Computed values

amorphous InGaZnO4, In atom (neighbours O at 2.07, 2.07, 2.10, 2.12 and 2.48 Å; nearest metal In at 2.98 Å; 2.34 Å from the defect) at interstitial H (charge +1; as a hydroxyl; nearest metals In at 2.3 Å, Ga at 2.4 Å, In at 2.5 Å, Ga at 2.6 Å and Ga at 2.9 Å) / DFT-r2SCAN (remark: such values missed their lab check, which had only other elements; a learned potential made the glass) / C_Q(¹¹⁵In) -242 MHz / η (EFG) 0.38
amorphous In-Ga-Zn oxide (In:Ga:Zn = 10:1:1), In atom (bonded to 5 O; to 6 O without the defect; 2.52 Å from the defect) at interstitial H (charge -1; as H on metal; nearest metals In at 2.0 Å, In at 2.0 Å, In at 2.5 Å, In at 3.0 Å and Zn at 3.1 Å) / DFT-r2SCAN (remark: such values missed their lab check, which had only other elements; a learned potential made the glass; usually not the lowest form at this charge) / C_Q(¹¹⁵In) 268 MHz / η (EFG) 0.46
amorphous In-Ga-Zn oxide (In:Ga:Zn = 1:3:6), In atom (bonded to 5 O; 2.72 Å from the defect) at interstitial H (charge -1; as H on metal; nearest metals Zn at 1.6 Å, Zn at 1.6 Å, In at 2.7 Å, Zn at 3.1 Å and Zn at 3.2 Å) / DFT-r2SCAN (remark: such values missed their lab check, which had only other elements; a learned potential made the glass; usually not the lowest form at this charge; includes a lasting rearrangement of the glass) / C_Q(¹¹⁵In) -364 MHz / η (EFG) 0.58
amorphous form of In$_2$O$_3$, In atom (bonded to 5 O; 3.87 Å from the defect) at an O vacancy (charge +2; the missing O was bonded to 4 In; nearest metals In at 2.2 Å, In at 2.5 Å, In at 2.9 Å, In at 3.0 Å and In at 3.6 Å) / LAK on r2SCAN geometries (remark: such values missed their lab check, which had only other elements; a learned potential made the glass) / C_Q(¹¹⁵In) 258 MHz
non-crystalline In-Ga oxide of metal composition In:Ga = 1:1, In atom (with a share of the trapped electrons; neighbours O at 2.20, 2.21, 2.24, 2.40 and 2.54 Å; nearest metal Ga at 2.70 Å; 1.65 Å from the defect) at an O vacancy (charge 0; the missing O was bonded to 1 In and 2 Ga; nearest metals Ga at 1.6 Å, In at 1.6 Å, Ga at 2.7 Å, Ga at 3.0 Å and In at 3.2 Å) / DFT-r2SCAN (remark: such values missed their lab check, which had only other elements; a learned potential made the glass) / C_Q(¹¹⁵In) 287 MHz / η (EFG) 0.54
non-crystalline In–Ga–Zn oxide with [In]:[Ga]:[Zn] = 1:3:2, In atom (bonded to 5 O; 3.65 Å from the defect) at interstitial H (charge +1; as a hydroxyl; nearest metals Zn at 2.2 Å, Zn at 2.4 Å, Ga at 2.4 Å, Zn at 2.5 Å and Zn at 2.5 Å) / DFT-r2SCAN (remark: such values missed their lab check, which had only other elements; a learned potential made the glass) / C_Q(¹¹⁵In) -163 MHz / η (EFG) 0.46
non-crystalline In–Ga–Zn oxide with [In]:[Ga]:[Zn] = 3:1:1, In atom (bonded to 5 O; 3.06 Å from the defect) at an O vacancy holding one H (charge +1; as H on metal; the missing O was bonded to 2 In and 1 Zn; nearest metals In at 1.8 Å, Zn at 1.9 Å, In at 2.1 Å, In at 3.3 Å and Zn at 3.4 Å) / HSE06 on r2SCAN geometries (remark: such values missed their lab check, which had only other elements; a learned potential made the glass; includes a lasting rearrangement of the glass; the sign means little, as η is near 1) / C_Q(¹¹⁵In) -103 MHz
amorphous In-Ga-Zn oxide (In:Ga:Zn = 1:1:4), In atom (bonded to 5 O and 1 H; to 5 O without the defect; 2.05 Å from the defect) at interstitial H (charge -1; as H on metal; nearest metals In at 1.8 Å, In at 2.0 Å, Zn at 3.0 Å, Zn at 3.0 Å and Zn at 3.2 Å) / DFT-r2SCAN (remark: such values missed their lab check, which had only other elements; a learned potential made the glass; usually not the lowest form at this charge; includes a lasting rearrangement of the glass) / C_Q(¹¹⁵In) -245 MHz / η (EFG) 0.18